Computed values

Compound & Space group & Case & Method & Remark & Result & experimental value \\
\hline
(010)-oriented ordered Mg0.75Zn0.25O surface & C2/m, no. 12 & 4.5 Å film & GGA-PBEsol & - & electron affinity (EA) 3.62 eV & - \\
(110)-oriented chalcopyrite CuInSe2 surface & - & 4.1 Å film & r²SCAN & - & electron affinity (EA) 4.00 eV & CuInSe2 (chalcopyrite, I-42d): electron affinity = 4.6 eV (p-type) \\
(001)-oriented alpha-LiFeO2-type LiInO2 surface & - & 7.0 Å film & GGA-PBE & - & electron affinity (EA) 4.27 eV & - \\
CoNiSi4 & R-3m & Pt substituting for Co, 1 in 4 & GGA-PBE & doubtful: it includes the strain energy of another functional's geometry & substitution energy E_sub 0.61 eV & - \\